With r2SCAN+rVV10//rev-vdW-DF2, we obtain for the reaction HCOOH* → COOH* + H* on Ir(211) precovered with 1.6 (MeCp) per nm² (1.82 nm² cell) (remark: the same calculation in rev-vdW-DF2 missed its lab check on clean surfaces' barriers; any barrier to entering the layer is left out) a transition-state level on the energy profile, with the gas-phase reactant as zero of -1.22 eV.
With optB88-vdW//rev-vdW-DF2, we obtain for the reaction Rh(Me-amd)(CO)2* → Rh(CO)2* + Me-amd* on Rh(111) precovered with 10.2 H per nm² (1.57 nm² cell, Me-amd: N,N'-dimethylacetamidinate) (remark: the same calculation in rev-vdW-DF2 missed its lab check on clean surfaces' barriers; the barrier may be far too high, as the path may not begin at the reactant's lowest pose; DFT didn't follow the whole path) a transition-state level on the energy profile, with the gas-phase reactant as zero of -2.89 eV and a change in apparent activation energy relative to the clean surface, both measured from the gas phase of 0.36 eV.
Calculations on the bond-breaking step HCHO* → HCO* + hydrogen adatom on ruthenium (0001) with a preadsorbed CO density of 9.8 nm⁻² (1.02 nm² surface supercell) with optB88-vdW//rev-vdW-DF2 (remark: the same calculation in rev-vdW-DF2 missed its lab check on clean surfaces' barriers; any barrier to entering the layer is left out) yield a transition-state level on the energy profile, with the gas-phase reactant as zero of -0.65 eV.
Calculations on CH₃CH₂I* → CH₃CHI* + H* on Cp-precovered Mo(110) (2.3 Cp/nm²) (1.75 nm² surface supercell) with optB88-vdW//rev-vdW-DF2 (remark: the same calculation in rev-vdW-DF2 missed its lab check on clean surfaces' barriers; any barrier to entering the layer is left out; only an estimate, as no saddle converged; a reactant or product has no intact minimum; further bonds break past the saddle) yield a transition-state level on the energy profile, with the gas-phase reactant as zero of -0.95 eV.